Computed values

Task: estimate the DFT (PBEsol) result for SnSi2O6 (C2).
Answer: unit cell dimension a 9.200 Å, unit cell dimension b 4.865 Å and c-axis length 5.680 Å

Q: What does DFT-LDA give for Cd2Sn2AsP3 (C2)?
A: The calculated energy gap between occupied and unoccupied states is 0.018 eV.

Q: What does r2SCAN+rVV10 give for a free-standing 2D crystal of 3R-MoTe₂ (R3m, no. 160) (3-layer stack)?
A: The mean distance to the closest neighbouring atom is 2.720 Å, the thickness d from the bottommost to the topmost atom is 17.85 Å and the mean interlayer spacing ⟨d⟩ is 7.134 Å.

Q: What does PET-OMat-S (machine-learned potential) give for the (100) AsMn surface (Pnma, no. 62) (10.8 Å thick film)?
A: The surface energy σ is 1.60 J/m^2.

Q: What does DFT-LDA give for Se₃TeW₂ (Pmc2₁, no. 26)?
A: The harmonic mean of the directional hole effective masses is 0.911 mₑ.

Q: What does DFT-LDA give for a sheet of YCl3 (C2/m) (1 layer)?
A: The ionization potential is 8.52 eV.

Task: estimate the HSEsol result for a sheet of SnPtSe4 (C2/m) (1 layer).
Answer: ionization potential 6.11 eV

Q: What does DFT (PBEsol) give for the (100) surface of NbMoAs4 (C2/m) (12.6 Å film)?
A: The vacuum work function is 4.76 eV.

Task: estimate the r2SCAN meta-GGA result for a neutral Sn-site vacancy in CHf₂Sn MAX phase (periodic cell with 32 atoms).
Answer: near-Fermi-level density of states (DOS, window half-width ≈ 0.4 eV) 0.398 states/eV per atom

Q: What does DFT (PBEsol) give for a Ga-for-Si substitution (next to 1 Si) in Ba₅Si₃ (P4/ncc, no. 130) (1 of 12 replaced)?
A: The near-Fermi-level density of states (DOS, window half-width ≈ 0.4 eV) is 0.689 states/eV per atom.

Task: estimate the MACE-MPA-0 (machine-learned potential) result for CaHfO₆RuSr (I-4, no. 82).
Answer: maximum zone-centre phonon frequency ω_max of the modelled cell 751.5 cm⁻¹

Q: What does DFT (PBE) give for the (11-20) Ge₂SeSnTe₂ surface (P3m1, no. 156) (4.2 Å thick film)?
A: The mean distance to the closest neighbouring atom is 2.731 Å, the height difference between the highest and lowest nuclei in the film is 2.161 Å and the min. internuclear distance is 2.600 Å.

Q: What does revPBE give for the (110) MgO₂Zn surface (P4/mmm, no. 123) (8.5 Å thick film)?
A: The calculated band gap E_g is 1.44 eV.
In experiments on Mg0.5Zn0.5O (alloy), the band gap is 4.5 eV (film).

Q: What does DFT (PBE) give for the (100) O₆Pb₂SnTi surface (I4/m, no. 87) (5.7 Å thick film)?
A: The conduction band minimum below the vacuum level is 2.06 eV.

Q: What does DFT (PBEsol) give for the (010) PdSSe surface (P2₁/c, no. 14) (8.6 Å thick film)?
A: The conduction band minimum below the vacuum level is 4.77 eV.

Task: estimate the r2SCAN meta-GGA result for the (10-10) Co₂PtSi₆ surface (P-3m1, no. 164) (9.9 Å thick film).
Answer: vacuum work function 5.03 eV